Computed values

compound; symmetry; functional; result
AlPdNbTi; P4mm; r²SCAN; "shortest Pd–Al distance 2.60 Å; shortest Ti–Pd distance 2.81 Å; shortest Nb–Al distance 2.85 Å"
Mg30NiVO32; P4/mmm; r2SCAN+U; "shortest Mg–O distance 2.06 Å; shortest Ni–O distance 2.11 Å; shortest V–O distance 2.14 Å"